Simulation summary

CoPdSi2 (P21/m, No. 11), +2.25% uniaxial strain along [100], other dimensions held
functional: PBE
electronic density of states near the Fermi level (within about 0.2 eV): 0.338 states/eV per atom
energy relative to the unstrained structure: 5.589 meV/atom
stress along the uniaxial loading direction (positive for tension): 5.879 GPa

Si4C (Cm, No. 8), +1% biaxial strain in the (0001) plane
functional: PBEsol
electronic density of states near the Fermi level (within about 0.2 eV): 0.127 states/eV per atom
energy relative to the unstrained structure: 1.620 meV/atom
average in-plane stress (tensile positive): 1.803 GPa